r2SCAN meta-GGA run on Ta5NbN6 (No. 44) finished: ΔEf = -1.36 eV/atom